- ordered In2S0.5Se0.5 [C2/m, monoclinic], (001)-plane biaxial strain: +1%: GGA-PBEsol lowest optical phonon frequency at Γ (imaginary shown as negative) 37.31 cm-1
- ordered GaSe0.5S0.5 [R3m, rhombohedral], uniaxially strained by +1% along [1-100], zero transverse strain: rVV10 lowest optical phonon frequency at Γ (imaginary shown as negative) 20.70 cm-1